| crystal | space group | system | functional | avg. distance from V to its 10 NNs [angstrom] |
|---|---|---|---|---|
| VMoGe4 | Cmmm | 1 + 1 superlattice | r²SCAN | 2.694 |